Calculated properties

When Be3CoNi [Cmcm, orthorhombic] is calculated with DFT (r2SCAN), the net moment is 0.0 μB/atom. We ran DFT (r2SCAN) on PtReRh [Imm2, orthorhombic] and found that its net moment is 0.0 μB/atom. When Au4PbRb2 [F-43m, cubic] is calculated with DFT-PBE, the net moment is 0.0 μB/atom. We ran DFT (r2SCAN) on FeInRh2 [P4/mmm, tetragonal] and found that its net moment is 0.0 μB/atom.